| formula | space group | functional | remark | ΔE vs. I-42m order [meV per atom] |
|---|---|---|---|---|
| Cu2ZnGeTe4 | Aem2 | BLYP | doubtful: it includes the strain energy of another functional's geometry | 0.514 |
| Hg2SeTe | I212121 | GGA-PBEsol | - | -0.534 |
| In3AlSb4 | Pmm2 | r²SCAN | - | 2.841 |
| orthorhombic magnesium cadmium mercury selenide (MgCdHg2Se4) | Pmm2, No. 25 | TM | doubtful: it includes the strain energy of another functional's geometry | -0.144 |
| orthorhombic copper indium aluminum selenide (Cu2InAlSe4) | Ama2, No. 40 | HSE | doubtful: it includes the strain energy of another functional's geometry | 35.42 |
| tetragonal rubidium cesium niobium oxide (Rb2CsNbO4) | I-4, No. 82 | HSE | doubtful: it includes the strain energy of another functional's geometry | 15.29 |
| orthorhombic sodium lithium silver iodide (NaLi2AgI4) | Aem2, No. 39 | DFT-LDA | doubtful: it includes the strain energy of another functional's geometry | -0.707 |
| Cu3SbSe4 | Amm2 | PET-OMat-S (machine-learned potential) | - | 34.40 |
| Rb2ZnGeSe4 | P42/mcm | HSE | - | 153.3 |